Computed values

Compound, Symmetry, Case, Theory, Result, lab value
layered LiTiO2, -, "aluminum substituting for lithium (Al_Li), on 1 of 7 sublattice sites", DFT-PBEsol, unit-cell parameter a 2.859 Å; c 14.80 Å; average bond length at the dopant site (6 nearest neighbors) 1.926 Å; relative change in volume per atom -1.404 %, -
monoclinic ordered Cd0.8Hg0.2S, No. 8, -, DFT-PBE, unit-cell parameter a 7.285 Å; lattice parameter b 4.206 Å; c 17.32 Å, -
MgCdS2, P3m1, -, DFT-PBE, unit-cell parameter a 4.123 Å; c 6.674 Å; volumetric mass density 3.395 g/cm³; average nearest-neighbor distance ⟨dNN⟩ 2.494 Å; shortest interatomic distance 2.469 Å, -
L11 NiCu, -, -, DFT-PBEsol, unit-cell parameter a 2.471 Å; c 12.20 Å, -
2H-tungsten disulfide, No. 194, biaxially strained by +2.4% in the (0001) plane, PBE+D3(BJ), unit-cell parameter a 3.229 Å; c 12.05 Å, "unstrained WS2 (P63/mmc): a = 3.158, c = 12.34 Å (single crystal, X-ray diffraction)"
Nb3MoCrN5, P3m1, "S substituting for N (site 3 of 5), 5% S", DFT-PBEsol, unit-cell parameter a 2.902 Å; c 14.01 Å; average bond length at the dopant site (6 nearest neighbors) 2.312 Å; relative change in volume per atom 2.238 %, -
rhombohedral ordered Hf0.6Zr0.4C, No. 166, "phosphorus substituting for carbon (P_C) (next to 6 Zr), P doping level: 20%", DFT-PBE, unit-cell parameter a 3.361 Å; c 42.17 Å; average bond length at the dopant site (6 nearest neighbors) 2.645 Å; relative change in volume per atom 7.834 %, -
trigonal Ge4Si3C, No. 156, "tin substituting for germanium (Sn_Ge) (site 3 of 4), on 1 of 16 sublattice sites", DFT-r2SCAN, unit-cell parameter a 3.776 Å; c 12.48 Å; average bond length at the dopant site (4 nearest neighbors) 2.486 Å; relative change in volume per atom 2.068 %, -